Calculated properties

Formula & Space group & System & Theory & Remark & Average electron effective mass [m0] & experiment \\
\hline
CsLi3S2 & P-3m1 & - & r2SCAN & - & 0.44 & - \\
TlInClBr & P4mm & +2% uniaxial strain along [001], other dimensions held & LDA & - & 0.16 & - \\
beryllium magnesium oxide (BeMg3O4) & I-42m & - & WC & - & 0.34 & - \\
Li2Sn2O5 & Ccc2 & - & PBE+D3(BJ) & - & 0.43 & - \\
yttrium scandium aluminum nitride (YSc2AlN4) & Cm & -1.5% biaxial strain in the (100) plane & r2SCAN+rVV10 & - & 0.29 & - \\
HfZr2TiO8 & P-42m & +1.5% biaxial strain in the (001) plane & PBE & - & 2.15 & - \\
ordered In0.5Ga0.5AlSe3 & Cm & +2.4% biaxial strain in the (001) plane, other dimensions held & PBE & - & 0.23 & - \\
Mg2Ge2N3Cl3 & R3 & - & PBEsol+D3 & - & 0.37 & - \\
ordered ScIn0.5Ga0.5O3 & R3 & -1% uniaxial strain along [0001] & PBE & - & 0.39 & - \\
SrCaHf2O6 & Fm-3m & on the lattice of SrCaTi2O6 & PBE & - & 0.45 & - \\
lead tin zirconium oxide (Pb3SnZr2O9) & Cmmm & at 12 GPa & PBEsol & doubtful & 0.28 & - \\
zinc-blende gallium mononitride & - & +1% biaxial strain in the (110) plane & r2SCAN & - & 0.17 & unstrained GaN (zincblende, F-43m): electron mass 0.15 m_e \\
strontium antimonide (Sr3Sb4) & Fdd2 & - & r2SCAN+rVV10 & - & 0.25 & - \\
ordered Mg0.5Zn0.5O & Pmn21 & +2% biaxial strain in the (001) plane & SCAN & - & 0.29 & - \\
ordered CuAl0.5Ga0.5O2 & P-3m1 & - & PBE & - & 0.53 & - \\
scandium barium tantalum oxide (ScBa2TaO6) & P4/mmm & P4/mmm order with 67% unlike pairs & r2SCAN & - & 0.63 & - \\
ordered Sc0.5Al0.5N & P4/mmm & +4.5% shear strain between [100] and [001] & optB86b-vdW & - & 0.23 & - \\
scandium yttrium indium oxide (ScY2InO6) & R3 & - & PBE & - & 0.48 & - \\
LiAsBr4 & C2/m & - & vdW-DF-cx & - & 0.58 & - \\
ordered Hg0.25Zn0.75S0.5Se0.5 & P3m1 & - & LDA & - & 0.08 & - \\
sodium silver niobium oxide (NaAgNb2O6) & R3 & - & WC & doubtful & 0.78 & - \\
weberite-type Y3TaO7 & C2221 & -3% biaxial strain in the (001) plane & PBEsol & doubtful & 1.67 & - \\
tin hafnium sulfide (Sn2HfS6) & P-3m1 & - & GLLB-SC & - & 0.54 & - \\
NaH2P3O9 & P-1 & - & PBEsol & - & 0.58 & - \\